Simulation summary

Formula  Space group  Case  Functional  Remark  Surface energy [J/m²]
Sr2FeNbO6  P21/c  (010) surface, 5.6 Å film  PBEsol  not the ground state  0.90